First-principles data

We ran r2SCANh on trigonal HgCa7Si8Te8O48 (P312) and found that its enthalpy of formation is -2.21 eV atom⁻¹.
We ran r²SCAN on monoclinic Ga3Co7 (C2/m) and found that its enthalpy of formation is -0.11 eV atom⁻¹.
When D023 Pd3Mn (I4/mmm) is calculated with r²SCAN, the enthalpy of formation is -0.36 eV atom⁻¹.
We ran r²SCAN on tetragonal Zn3Sr2As2O2 (I4/mmm) and found that its enthalpy of formation is -1.49 eV atom⁻¹.